ordered Hg$_{0.5}$Zn$_{0.5}$Se in Pmn2$_{1}$ (temperature: 300 K) was studied in r2SCAN+rVV10, where its median mean free path of heat carriers equals 7.5 nm, its median v$_{g}$ (heat carriers) equals 1.5 km/s and its median τ of heat-carrying phonons equals 4.3 ps. MnPO$_{3}$F·2H$_{2}$O in P-1 was studied in r2SCAN+U+rVV10, where its average phonon frequency of the Mn atoms equals 187 cm-1, its average phonon frequency of the H atoms equals 1671 cm-1, its average phonon frequency of the P atoms equals 638 cm-1, its average phonon frequency of the O atoms equals 461 cm-1 and its average phonon frequency of the F atoms equals 351 cm-1.